First-principles data

compound	case	theory	remark	log10 of the rate of crossing the barrier in s⁻¹ (from the gas at 1 Torr, per free site, 400 °C)	log10 of the rate of crossing the barrier in s⁻¹ (from the gas at 1 Torr, per free site, 600 °C)	log10 of the rate of crossing the barrier in s⁻¹ (from the gas at 1 Torr, per free site, 800 °C)	log10 of the rate of crossing the barrier in s⁻¹ (from the gas at 1 Torr, per free site, 1000 °C)	log10 of the rate constant of crossing the barrier in s⁻¹ (from the adsorbed state, 400 °C)	log10 of the rate constant of crossing the barrier in s⁻¹ (from the adsorbed state, 600 °C)
Cl-passivated Si(001)-(2×1) with rebonded SB step edges	reaction GeH4(g) + Cl* → GeH3* + HCl(g) (exchange with a surface group; the two bonds swap partners) at a surface Si atom that is rebonded to a step, periodic surface cell, 4.73 nm²	transition-state theory on ωB97M-V//r²SCAN+rVV10	not checked against measurements	-8.9	-6.0	-4.1	-2.8	-1.5	1.7